compound  space group  case  theory  remark  top zone-centre optical mode [cm^-1]
CaCu<sub>2</sub>P  I-4m2, #119  -  HSE  without LO-TO splitting  347
NiPd5  P-62m  -  EAM (force field)  without LO-TO splitting  215
alpha-O  C2/m, #12  at p = 1.5 GPa  r²SCAN+D3(BJ)  without LO-TO splitting  1620
Ba<sub>3</sub>Au<sub>2</sub>Zn<sub>2</sub>As<sub>4</sub>  P-3m1, #164  +3% uniaxial deformation along [1-100]  GGA-PBEsol  without LO-TO splitting  198